Relaxed structures from a DFT study of interstitial H near the interface of SiO2 on the polar faces of Al0.25Ga0.75N

They can include metastable forms and reference structures, such as a clean host or a free molecule. Learned potentials proposed many of the starting structures, and made any amorphous part.

A periodic cell (Al20Ga59H7N75O73Si33, charge -1), relaxed in r2SCAN:
267
Lattice="11.4786 0 0 -0.4415 11.4701 0 0.8757 -0.6175 24.9292" pbc="T T T"
N 2.292 8.823 0.429
N 8.486 7.167 0.487
N 4.62 11.047 0.574
N 9.39 4.141 0.663
N 6.235 4.886 0.727
N 3.29 5.704 0.703
N 0.153 6.439 0.686
N 5.415 7.921 0.68
N 1.871 0.399 0.844
N 1.025 3.383 0.823
N 10.74 9.555 0.827
N 7.779 10.317 0.835
N 10.367 1.121 0.91
N 7.227 1.886 0.854
N 4.132 2.683 0.929
Ga 10.286 7.704 1.231
Ga 4.085 9.289 1.22
Ga 3.739 0.835 1.299
Ga 11.143 4.69 1.32
Ga 8.025 5.394 1.252
Ga 1.914 7.014 1.266
Ga 7.211 8.507 1.311
Al 1.041 10.046 1.266
Ga 6.783 0.073 1.358
Al 0.588 1.644 1.444
Ga 9.012 2.379 1.409
Ga 2.781 3.959 1.411
Al 5.011 6.16 1.375
Al 9.479 10.849 1.442
Ga 5.913 3.157 1.479
N 8.028 5.443 3.232
N 1.967 6.99 3.248
N 10.264 7.713 3.203
N 4.097 9.218 3.217
N 1.091 9.948 3.167
N 6.764 0.08 3.302
N 3.722 0.843 3.257
N 0.627 1.634 3.296
N 8.982 2.393 3.347
N 2.805 3.981 3.332
N 11.151 4.691 3.251
N 4.998 6.206 3.273
N 7.15 8.479 3.255
N 9.44 10.794 3.311
N 5.927 3.2 3.38
Ga 1.943 0.299 3.846
Ga 4.135 2.645 3.916
Ga 1.017 3.436 3.92
Ga 9.387 4.202 3.923
Al 6.315 4.967 3.917
Al 3.253 5.719 3.923
Ga 0.154 6.47 3.872
Ga 8.506 7.215 3.892
Al 5.412 7.978 3.869
Al 2.373 8.739 3.878
Ga 10.774 9.492 3.86
Ga 7.655 10.272 3.925
Ga 4.556 11.022 3.941
Ga 10.343 1.121 3.958
Ga 7.214 1.866 3.97
N 1.916 0.234 5.751
N 4.199 2.66 5.821
N 0.928 3.499 5.811
N 6.325 4.977 5.811
N 3.218 5.708 5.82
N 0.166 6.457 5.846
N 8.508 7.24 5.844
N 5.401 8.017 5.779
N 2.4 8.697 5.803
N 10.749 9.494 5.806
N 10.361 1.116 5.886
N 7.214 1.827 5.903
N 9.418 4.215 5.869
N 7.615 10.307 5.878
N 4.57 11.016 5.899
Al 11.157 4.704 6.442
Al 1.925 6.943 6.42
Al 4.126 9.256 6.446
Ga 1.043 9.987 6.43
Ga 9.434 10.793 6.448
Al 6.742 0.085 6.482
Ga 3.604 0.91 6.504
Ga 0.739 1.647 6.511
Ga 9.005 2.383 6.46
Ga 5.92 3.182 6.478
Ga 2.748 3.832 6.483
Ga 8.066 5.459 6.518
Ga 4.983 6.224 6.497
Ga 10.285 7.736 6.455
Ga 7.161 8.502 6.493
H 2.341 2.115 7.098
N 11.17 4.654 8.337
N 1.916 6.954 8.329
N 6.757 0.092 8.384
N 8.955 2.377 8.384
N 5.849 3.215 8.444
N 2.807 3.946 8.442
N 10.263 7.755 8.407
N 4.171 9.208 8.367
N 1.052 10.079 8.408
N 9.419 10.751 8.391
N 3.69 0.84 8.497
N 0.58 1.548 8.484
N 8.024 5.431 8.476
N 5.056 6.235 8.504
N 7.123 8.467 8.464
Al 4.095 2.663 8.948
Ga 0.108 6.447 8.937
Ga 2.368 8.752 8.906
Al 1.933 0.359 9.035
Ga 10.27 1.087 8.993
Ga 7.189 1.898 9.024
Ga 1.025 3.369 9.04
Ga 9.407 4.152 9.025
Ga 3.269 5.689 9.046
Ga 7.645 10.266 9
Ga 4.566 11.011 9.029
Al 6.307 4.935 9.136
Ga 8.502 7.226 9.105
Al 5.414 7.99 9.148
Ga 10.764 9.525 9.058
N 4.075 2.71 10.798
N 2.348 8.677 10.85
N 10.267 1.102 10.906
N 9.422 4.09 10.945
N 0.14 6.476 10.866
N 7.674 10.274 10.926
N 1.958 0.363 10.996
N 7.242 1.901 10.979
N 0.982 3.298 10.998
N 3.195 5.719 11.049
N 4.529 10.994 11.038
N 6.306 4.918 11.107
N 8.523 7.23 11.052
N 10.806 9.56 11.068
Al 1.862 6.943 11.181
N 5.334 8.062 11.152
Ga 3.768 0.961 11.428
Ga 6.78 0.104 11.535
Ga 11.191 4.66 11.524
Ga 1.153 10.028 11.546
Ga 9.414 10.813 11.526
Al 0.528 1.528 11.556
Al 9 2.356 11.575
Ga 5.811 3.068 11.595
Ga 2.737 3.879 11.668
Ga 8.152 5.395 11.672
Ga 10.317 7.725 11.736
Ga 7.206 8.527 11.692
Al 3.93 9.312 11.667
Ga 4.968 6.203 11.809
O 5.13 2.016 13.065
O 2.687 9.699 13.119
O 11.708 0.967 13.189
H 2.793 3.776 13.19
H 10.53 7.848 13.25
O 6.953 -0.069 13.307
O 9.29 2.131 13.275
O 11.394 5.137 13.266
O 8.699 5.268 13.394
O 7.529 8.906 13.463
O 5.002 6.048 13.645
O 9.092 11.03 13.77
Si 10.291 1.081 13.968
Si 7.511 10.401 14.05
Si 10.093 5.242 14.195
Si 5.247 2.297 14.663
O 3.317 7.713 14.7
Si 3.02 9.289 14.697
O 6.409 3.45 14.809
O 4.383 10.104 14.923
Si 4.17 6.359 14.988
O 3.767 2.721 15.173
O 10.172 4.011 15.24
O 10.116 6.555 15.188
O 3.018 5.238 15.266
O 10.635 1.463 15.505
O 5.668 1.049 15.595
O 6.93 10.462 15.575
O 1.177 3.236 15.69
Si 2.712 3.75 15.831
O 1.887 9.562 15.825
O 7.78 5.593 15.931
Si 5.395 10.94 15.864
Si 11.088 2.955 16.014
Si 7.153 4.078 16.106
Si 8.975 6.675 16.306
O 5.083 6.567 16.355
O 8.65 8.271 16.534
O 10.923 9.676 16.659
O 8.168 3.005 16.765
O 5.965 4.263 17.202
Si 0.972 9.407 17.167
O 2.992 3.786 17.404
Si 9.477 9.404 17.364
O 4.912 10.578 17.358
O 10.658 3.063 17.589
O 8.612 10.753 17.647
Si 5.614 5.764 17.695
O 9.496 6.196 17.767
O 1.071 7.945 17.912
Si 9.106 2.969 18.097
O 1.444 10.545 18.244
O 6.941 6.289 18.521
O 4.401 5.646 18.747
Si 3.141 4.62 18.756
Si 5.383 -0.437 18.908
O 8.92 1.594 18.905
Si 8.455 5.789 18.943
O 9.884 8.919 18.861
Si 8.483 0.05 18.982
O 1.836 5.554 18.966
O 4.484 0.906 19.099
O 8.615 4.176 19.081
O 6.906 -0.03 19.185
Si 1.389 7.078 19.274
Si 1.692 -0.361 19.768
O 3.393 3.447 19.827
O 4.461 9.746 19.79
O 2.102 1.191 19.964
O 2.615 7.832 20.003
Si 3.588 1.865 20.076
Si 9.964 9.845 20.2
O 11.195 10.883 20.185
O 8.921 6.507 20.307
O 11.59 6.89 20.276
O 8.66 10.778 20.286
Si 3.282 9.12 20.719
O 2.157 10.281 20.816
Si 10.208 7.129 21.075
O 10.075 8.722 21.335
O 4.356 1.886 21.49
O 5.795 -0.274 22.075
O 3.655 8.66 22.235
Si 5.256 1.143 22.584
O 10.12 6.458 22.577
O 6.157 8.623 23.144
O 5.348 4.17 23.215
O 1.565 7.299 23.209
O 10.207 1.905 23.349
O 8.779 4.086 23.349
O 11.48 4.266 23.267
O 2.755 4.696 23.32
O 6.454 1.923 23.353
O 7.405 6.247 23.389
O 8.204 -0.573 23.549
O 1.548 0.861 23.467
O 4.687 6.595 23.521
Si 2.703 8.368 23.541
Ga 6.019 10.359 23.526
O 8.738 8.324 23.558
O 2.001 9.849 23.649
O 10.335 10.343 23.592
O 4.128 0.638 23.713
Ga 7.019 3.709 23.718
Ga 1.19 5.564 23.67
Si 8.959 6.74 23.682
Si 10.206 3.447 23.778
Si 4.205 5.063 23.835
Si 6.153 7.226 23.833
Ga 11.282 0.583 23.869
Si 2.714 -0.07 24.017
Si 8.866 9.852 23.994
H 1.93 2.755 24.727
H 11.55 9.033 24.737
H 8.075 1.231 24.758
H 5.099 2.11 24.846

A periodic cell (Al20Ga59H7N75O73Si33, net moment 1 μB), relaxed in r2SCAN:
267
Lattice="11.4786 0 0 -0.4415 11.4701 0 0.8757 -0.6175 24.9292" pbc="T T T"
N 2.293 8.835 0.438
N 8.492 7.17 0.484
N 4.621 11.059 0.578
N 9.399 4.152 0.681
N 6.238 4.888 0.741
N 3.29 5.711 0.714
N 0.155 6.441 0.699
N 5.419 7.928 0.679
N 1.027 3.39 0.842
N 10.748 9.56 0.837
N 7.781 10.323 0.835
N 1.876 0.414 0.858
N 10.37 1.128 0.924
N 7.221 1.899 0.864
N 4.132 2.69 0.945
Ga 10.289 7.709 1.23
Ga 4.09 9.296 1.206
Ga 6.788 0.08 1.347
Ga 3.741 0.842 1.305
Ga 11.15 4.696 1.337
Ga 8.027 5.402 1.251
Ga 1.915 7.027 1.259
Ga 7.219 8.512 1.297
Al 1.046 10.065 1.271
Ga 9.01 2.388 1.404
Ga 2.782 3.966 1.416
Al 5.017 6.169 1.368
Al 9.481 10.852 1.433
Al 0.589 1.653 1.454
Ga 5.907 3.166 1.498
N 8.032 5.449 3.241
N 1.971 7.013 3.245
N 10.275 7.721 3.21
N 7.164 8.485 3.244
N 4.105 9.226 3.208
N 1.095 9.988 3.187
N 6.771 0.087 3.299
N 3.725 0.851 3.28
N 0.624 1.644 3.317
N 8.972 2.405 3.348
N 2.805 3.99 3.348
N 11.168 4.691 3.284
N 5.005 6.218 3.268
N 9.442 10.796 3.306
N 5.907 3.206 3.411
Al 5.428 7.99 3.846
Ga 1.947 0.328 3.873
Ga 10.323 1.124 3.929
Ga 4.119 2.651 3.942
Ga 1.029 3.435 3.943
Ga 9.39 4.211 3.924
Al 6.316 4.978 3.919
Al 3.259 5.743 3.888
Ga 0.166 6.483 3.875
Ga 8.515 7.223 3.889
Al 2.377 8.764 3.863
Ga 10.78 9.503 3.859
Ga 7.66 10.274 3.913
Ga 4.57 11.016 3.917
Ga 7.207 1.873 3.966
N 1.936 0.347 5.821
N 6.322 4.979 5.818
N 3.223 5.73 5.784
N 8.53 7.248 5.846
N 5.443 8.039 5.75
N 2.383 8.761 5.781
N 10.771 9.517 5.809
N 10.318 1.116 5.864
N 7.189 1.84 5.903
N 4.115 2.645 5.883
N 0.991 3.445 5.876
N 9.442 4.219 5.872
N 0.195 6.456 5.852
N 7.624 10.315 5.872
N 4.596 11 5.887
Al 1.947 6.991 6.421
Ga 9.43 10.785 6.448
Al 6.762 0.087 6.483
Ga 3.701 0.836 6.477
Ga 0.615 1.626 6.472
Ga 8.98 2.401 6.455
Ga 5.896 3.19 6.488
Ga 2.779 3.951 6.452
Al 11.185 4.703 6.452
Ga 8.079 5.468 6.517
Ga 5.001 6.26 6.496
Ga 10.31 7.745 6.457
Ga 7.185 8.511 6.492
Al 4.137 9.235 6.451
Ga 1.05 10.04 6.451
H 3.675 7.509 7.273
N 11.184 4.67 8.339
N 1.915 6.962 8.346
N 6.764 0.113 8.382
N 3.673 0.893 8.436
N 0.652 1.581 8.418
N 8.98 2.388 8.377
N 5.869 3.228 8.446
N 2.812 3.923 8.392
N 10.276 7.777 8.409
N 4.183 9.254 8.392
N 1.067 10.1 8.422
N 9.441 10.771 8.388
N 8.041 5.446 8.473
N 5.074 6.239 8.524
N 7.134 8.485 8.463
Al 4.119 2.681 8.944
Ga 2.376 8.772 8.936
Ga 10.312 1.106 8.976
Ga 7.212 1.912 9.026
Ga 1.034 3.395 9.038
Ga 9.419 4.167 9.022
Ga 3.278 5.681 9.048
Ga 0.103 6.463 8.953
Ga 7.66 10.286 9.005
Ga 4.566 11.064 9.039
Al 1.959 0.375 9.051
Al 6.331 4.946 9.143
Ga 8.514 7.245 9.107
Ga 10.779 9.542 9.078
Al 5.429 8.013 9.167
N 4.089 2.733 10.783
N 10.304 1.123 10.882
N 9.436 4.106 10.935
N 0.151 6.492 10.876
N 2.361 8.692 10.87
N 7.695 10.294 10.925
N 1.994 0.395 11.003
N 7.258 1.919 10.979
N 0.996 3.313 10.986
N 3.203 5.724 11.032
N 4.535 11.032 11.029
N 6.321 4.933 11.106
N 8.537 7.248 11.05
N 10.83 9.583 11.081
Al 1.874 6.956 11.193
N 5.345 8.084 11.158
Ga 6.799 0.118 11.53
Ga 3.805 1.009 11.518
Ga 11.2 4.674 11.528
Ga 9.436 10.836 11.539
Al 0.553 1.544 11.565
Al 9.024 2.372 11.562
Ga 5.823 3.085 11.585
Ga 1.179 10.06 11.588
Ga 2.75 3.893 11.663
Ga 8.166 5.412 11.667
Ga 7.222 8.544 11.696
Al 3.945 9.344 11.668
Ga 4.979 6.217 11.807
Ga 10.33 7.746 11.75
O 5.071 1.978 13.037
O 2.674 9.768 13.116
O 11.719 0.958 13.184
H 2.797 3.776 13.181
O 6.952 -0.056 13.301
O 9.314 2.134 13.255
O 11.4 5.138 13.267
H 10.535 7.861 13.264
O 8.704 5.265 13.382
O 7.529 8.918 13.465
O 4.99 6.033 13.634
O 9.095 11.038 13.748
Si 10.301 1.084 13.966
Si 7.508 10.414 14.05
Si 10.093 5.24 14.193
Si 5.209 2.277 14.647
O 3.274 7.704 14.603
Si 3.008 9.288 14.683
O 6.389 3.417 14.764
O 4.403 10.047 14.909
Si 4.138 6.366 14.961
O 3.737 2.726 15.148
O 10.156 4.003 15.226
O 2.994 5.24 15.248
O 10.109 6.554 15.179
O 10.631 1.46 15.502
O 5.614 1.023 15.57
O 6.927 10.481 15.571
O 1.156 3.241 15.685
Si 2.69 3.755 15.824
O 1.897 9.553 15.827
O 7.758 5.596 15.889
Si 5.379 10.921 15.859
Si 11.07 2.957 16.016
Si 7.124 4.082 16.061
O 5.04 6.604 16.33
Si 8.954 6.673 16.288
O 8.644 8.272 16.518
O 10.927 9.665 16.647
O 8.132 3.015 16.741
O 5.918 4.285 17.132
Si 0.973 9.399 17.169
O 4.885 10.568 17.349
O 2.975 3.786 17.393
Si 9.478 9.399 17.351
O 10.623 3.068 17.582
O 8.619 10.752 17.63
Si 5.583 5.78 17.657
O 9.468 6.184 17.746
O 1.073 7.936 17.909
Si 9.065 2.974 18.078
O 1.442 10.538 18.245
O 6.915 6.292 18.483
Si 3.129 4.617 18.748
O 4.382 5.651 18.72
O 9.882 8.916 18.85
Si 5.371 -0.453 18.902
O 8.879 1.595 18.879
Si 8.423 5.789 18.923
Si 8.474 0.044 18.961
O 1.822 5.543 18.972
O 4.485 0.897 19.104
O 8.57 4.175 19.066
O 6.899 -0.065 19.164
Si 1.377 7.069 19.274
Si 1.688 -0.365 19.768
O 3.399 3.443 19.813
O 4.449 9.732 19.787
O 2.101 1.187 19.965
O 2.598 7.82 20.017
Si 3.587 1.861 20.073
Si 9.956 9.845 20.188
O 11.192 10.877 20.186
O 8.894 6.508 20.286
O 11.569 6.889 20.264
O 8.657 10.786 20.27
Si 3.269 9.113 20.719
O 2.15 10.277 20.82
Si 10.183 7.128 21.054
O 10.048 8.721 21.326
O 4.348 1.893 21.493
O 5.79 -0.263 22.073
O 3.646 8.662 22.24
Si 5.253 1.154 22.585
O 10.105 6.454 22.559
O 6.153 8.632 23.149
O 5.347 4.17 23.232
O 1.552 7.311 23.232
O 11.481 4.272 23.278
O 2.752 4.7 23.335
O 6.454 1.926 23.362
O 10.198 1.91 23.376
O 8.781 4.099 23.375
O 7.4 6.248 23.389
O 1.55 0.879 23.487
O 4.684 6.599 23.529
Si 2.696 8.379 23.545
Ga 6.02 10.37 23.517
O 8.207 -0.566 23.555
O 8.737 8.324 23.566
O 10.341 10.346 23.607
O 4.132 0.649 23.725
Ga 7.02 3.709 23.722
Ga 1.188 5.57 23.673
Si 8.958 6.737 23.673
O 2 9.862 23.667
Si 10.209 3.456 23.792
Si 4.204 5.068 23.841
Si 6.152 7.231 23.83
Ga 11.284 0.589 23.873
Si 2.718 -0.055 24.026
Si 8.868 9.854 23.991
H 1.928 2.761 24.745
H 11.565 9.035 24.745
H 8.06 1.254 24.768
H 5.103 2.113 24.861

A periodic cell (Al20Ga59H7N75O73Si33, charge +1), relaxed in r2SCAN:
267
Lattice="11.4786 0 0 -0.4415 11.4701 0 0.8757 -0.6175 24.9292" pbc="T T T"
N 2.296 8.834 0.447
N 8.492 7.171 0.489
N 4.623 11.059 0.585
N 9.401 4.152 0.686
N 6.239 4.891 0.747
N 3.293 5.714 0.722
N 0.156 6.443 0.703
N 5.419 7.929 0.687
N 1.032 3.393 0.847
N 10.75 9.56 0.842
N 7.784 10.32 0.843
N 1.877 0.416 0.864
N 10.372 1.129 0.928
N 7.224 1.902 0.868
N 4.133 2.697 0.95
Ga 8.029 5.402 1.248
Ga 10.289 7.709 1.224
Ga 4.092 9.297 1.203
Ga 6.794 0.082 1.338
Ga 3.743 0.849 1.291
Ga 11.151 4.697 1.333
Ga 1.917 7.027 1.254
Ga 7.22 8.511 1.298
Al 1.047 10.067 1.264
Ga 9.013 2.389 1.401
Ga 2.784 3.972 1.421
Al 5.018 6.17 1.37
Al 9.483 10.854 1.431
Al 0.591 1.656 1.451
Ga 5.91 3.168 1.497
N 8.037 5.451 3.246
N 10.275 7.724 3.212
N 4.105 9.229 3.228
N 1.096 9.991 3.191
N 6.779 0.092 3.299
N 3.726 0.862 3.277
N 0.627 1.649 3.319
N 11.171 4.691 3.284
N 5.009 6.22 3.277
N 1.971 7.011 3.252
N 7.162 8.486 3.257
N 9.443 10.798 3.311
N 8.977 2.407 3.351
N 5.912 3.208 3.414
N 2.809 3.999 3.36
Al 5.429 7.986 3.847
Al 2.368 8.761 3.847
Ga 1.95 0.335 3.862
Ga 10.327 1.127 3.924
Ga 4.123 2.659 3.937
Ga 1.032 3.438 3.941
Ga 9.394 4.212 3.919
Al 6.323 4.979 3.917
Al 3.265 5.75 3.897
Ga 0.162 6.482 3.862
Ga 8.518 7.223 3.885
Ga 10.78 9.505 3.852
Ga 7.662 10.276 3.909
Ga 4.576 11.036 3.889
Ga 7.214 1.877 3.961
N 1.944 0.35 5.818
N 6.33 4.983 5.822
N 3.241 5.763 5.809
N 0.188 6.455 5.847
N 5.411 8.035 5.779
N 2.378 8.741 5.79
N 10.775 9.52 5.81
N 10.325 1.117 5.866
N 7.196 1.844 5.905
N 4.121 2.657 5.885
N 1 3.45 5.879
N 9.447 4.219 5.874
N 8.529 7.251 5.851
N 7.622 10.312 5.881
N 4.597 11.016 5.878
Al 4.096 9.262 6.308
Al 11.189 4.702 6.449
Al 1.927 6.978 6.398
Ga 1.047 10.052 6.436
Ga 9.434 10.788 6.445
Al 6.77 0.099 6.476
Ga 3.701 0.855 6.469
Ga 0.621 1.631 6.469
Ga 8.989 2.403 6.452
Ga 5.905 3.193 6.484
Ga 2.786 3.965 6.45
Ga 8.088 5.466 6.515
Ga 5.015 6.25 6.501
Ga 10.312 7.749 6.453
Ga 7.189 8.505 6.485
H 5.253 9.425 7.986
N 11.203 4.682 8.339
N 1.963 6.974 8.306
N 6.767 0.107 8.389
N 3.678 0.913 8.434
N 0.665 1.583 8.419
N 8.995 2.392 8.377
N 5.882 3.228 8.445
N 2.819 3.932 8.393
N 10.299 7.785 8.409
N 4.299 9.275 8.353
N 1.107 10.111 8.413
N 9.456 10.772 8.389
N 8.052 5.453 8.475
N 5.075 6.235 8.515
N 7.123 8.487 8.479
Al 4.128 2.701 8.95
Ga 0.134 6.47 8.948
Ga 2.329 8.742 8.921
Ga 10.326 1.11 8.979
Ga 7.233 1.922 9.028
Ga 1.043 3.398 9.042
Ga 9.437 4.173 9.021
Ga 3.287 5.682 9.047
Ga 7.684 10.29 9.025
Al 1.974 0.393 9.066
Al 6.345 4.939 9.141
Ga 8.542 7.244 9.109
Ga 10.793 9.55 9.086
Ga 4.569 11.172 9.107
Al 5.486 7.908 9.27
N 4.108 2.741 10.786
N 2.414 8.702 10.826
N 10.322 1.125 10.882
N 9.458 4.112 10.931
N 0.189 6.507 10.87
N 7.723 10.295 10.941
N 2.024 0.407 11.016
N 7.277 1.923 10.982
N 1.011 3.317 10.988
N 3.226 5.732 11.033
N 6.34 4.937 11.104
N 8.563 7.253 11.05
N 10.865 9.59 11.084
N 4.554 11.044 11.053
Al 1.906 6.966 11.217
N 5.37 8.073 11.193
Ga 6.832 0.125 11.55
Ga 11.22 4.683 11.53
Ga 3.828 1.037 11.581
Al 0.568 1.548 11.575
Al 9.047 2.378 11.566
Ga 5.841 3.088 11.588
Ga 1.214 10.072 11.601
Ga 9.466 10.843 11.567
Ga 2.763 3.898 11.666
Ga 8.187 5.412 11.668
Ga 7.261 8.547 11.721
Al 3.972 9.349 11.683
Ga 4.996 6.194 11.843
Ga 10.361 7.75 11.754
O 5.062 1.957 13.035
O 2.662 9.742 13.096
O 11.726 0.937 13.183
H 2.816 3.787 13.183
O 6.964 -0.06 13.315
O 9.33 2.127 13.254
O 11.411 5.161 13.262
H 10.558 7.871 13.268
O 8.717 5.26 13.377
O 7.542 8.914 13.485
O 5.007 6 13.655
O 9.102 11.033 13.755
Si 10.313 1.079 13.976
Si 7.515 10.409 14.073
Si 10.104 5.242 14.196
O 3.292 7.694 14.565
Si 5.205 2.271 14.653
O 6.391 3.404 14.748
Si 3.006 9.272 14.681
O 4.393 10.054 14.879
Si 4.141 6.355 14.973
O 3.733 2.728 15.138
O 10.168 3.994 15.211
O 10.112 6.553 15.179
O 2.989 5.239 15.254
O 10.642 1.456 15.507
O 5.607 1.015 15.57
O 6.912 10.471 15.583
O 1.159 3.238 15.687
Si 2.69 3.752 15.833
O 1.901 9.527 15.823
O 7.758 5.595 15.871
Si 5.361 10.912 15.861
Si 11.074 2.955 16.022
Si 7.123 4.082 16.047
O 5.032 6.611 16.338
Si 8.952 6.67 16.285
O 8.643 8.268 16.51
O 10.934 9.646 16.638
O 8.133 3.018 16.728
O 5.91 4.287 17.108
Si 0.975 9.382 17.172
Si 9.485 9.39 17.346
O 4.841 10.554 17.338
O 2.983 3.774 17.398
O 10.617 3.07 17.581
O 8.635 10.749 17.613
Si 5.581 5.775 17.66
O 9.463 6.175 17.741
O 1.079 7.922 17.91
Si 9.058 2.97 18.074
O 1.443 10.526 18.241
O 6.915 6.285 18.478
O 4.384 5.637 18.725
Si 3.129 4.606 18.756
O 9.883 8.905 18.844
Si 5.361 -0.464 18.894
Si 8.473 0.034 18.941
O 8.868 1.588 18.864
Si 8.422 5.781 18.921
O 1.821 5.532 18.974
O 6.897 -0.09 19.121
O 4.49 0.892 19.111
O 8.562 4.167 19.063
Si 1.379 7.057 19.279
Si 1.684 -0.376 19.765
O 3.395 3.433 19.82
O 4.446 9.726 19.788
O 2.1 1.174 19.964
O 2.603 7.805 20.022
Si 3.584 1.851 20.077
Si 9.95 9.839 20.181
O 11.186 10.869 20.18
O 8.895 6.498 20.285
O 11.571 6.885 20.269
O 8.649 10.778 20.255
Si 3.267 9.104 20.718
O 2.142 10.263 20.82
Si 10.181 7.124 21.052
O 10.037 8.717 21.323
O 4.338 1.887 21.503
O 5.798 -0.258 22.071
O 3.647 8.663 22.243
Si 5.254 1.154 22.587
O 10.104 6.453 22.561
O 5.348 4.173 23.236
O 1.553 7.311 23.241
O 6.152 8.633 23.158
O 11.484 4.268 23.284
O 2.752 4.697 23.346
O 6.452 1.928 23.371
O 10.193 1.908 23.386
O 8.783 4.104 23.385
O 7.398 6.246 23.397
O 1.553 0.88 23.494
O 4.681 6.602 23.539
Si 2.699 8.378 23.544
Ga 6.024 10.372 23.51
O 8.21 -0.565 23.57
O 8.734 8.321 23.573
O 10.346 10.341 23.619
O 4.141 0.64 23.735
Ga 7.022 3.711 23.72
Ga 1.188 5.57 23.67
Si 8.957 6.734 23.673
O 2 9.858 23.681
Si 10.21 3.455 23.794
Si 4.204 5.069 23.844
Si 6.151 7.231 23.834
Ga 11.286 0.588 23.869
Si 2.72 -0.057 24.028
Si 8.871 9.851 23.995
H 1.937 2.766 24.75
H 11.566 9.037 24.75
H 8.063 1.259 24.77
H 5.105 2.128 24.865
